DFT results

| formula | symmetry | theory | result |
|---|---|---|---|
| PbMnPa2O8 | #65 | r2SCAN | magnitude of ms(Mn) with SOC 3.25 μB |
| AuVTe4 | P2/m | r2SCAN+rVV10 | magnitude of ms(V) with SOC 2.06 μB |
| Cs3Ba2US6 | #12 | r2SCAN+rVV10 | magnitude of ms(U) with SOC 1.10 μB; net spin moment with SOC 0.93 μB per formula unit |
| InAm2SbO7 | #74 | r2SCAN | magnitude of ms(Am) with SOC 5.23 μB; net spin moment with SOC 11.70 μB per formula unit |
| SrCoPuO6 | P-31c | r2SCAN+U | magnitude of ms(Pu) with SOC 1.09 μB; net spin moment with SOC 0.96 μB per formula unit |
| AgOsF6 | #148 | r2SCAN | magnitude of ms(Os) with SOC 1.35 μB |
| MnTa2S6 | #12 | r2SCAN+rVV10 | magnitude of ms(Mn) with SOC 3.12 μB |
| GaUCl5 | #15 | r2SCAN+U | magnitude of ms(U) with SOC 1.74 μB; net spin moment with SOC 1.88 μB per formula unit |
| Gd6NpO12 | #148 | r2SCAN | magnitude of ms(Gd) with SOC 6.81 μB; magnitude of ms(Np) with SOC 0.94 μB; net spin moment with SOC 0.94 μB per formula unit |
| Cr4WF12 | I4/mmm | r2SCAN+U | magnitude of ms(Cr) with SOC 3.09 μB; magnitude of ms(W) with SOC 1.12 μB; net spin moment with SOC 17.97 μB per formula unit |
| ZnCoCm2O6 | #148 | r2SCAN+U | magnitude of ms(Co) with SOC 1.13 μB; Cm spin moment magnitude (with SOC) 6.19 μB |
| Na2FeIO6 | #14 | r2SCAN | magnitude of ms(Fe) with SOC 3.87 μB |